First-principles data

Q: What does DFT-r2SCAN give for Li at an Ru site in a-Ru50Ta50 (mean of the per-site values) (remark: a learned potential made the glass)?
A: The net atomic charge of Li from Bader analysis is 0.81 e, the Bader volume of Li is 2.8 Å^3, the local moment on the Li atom is 0.0 Bohr magnetons and the first-neighbour distance of the Li atom is 2.43 Å.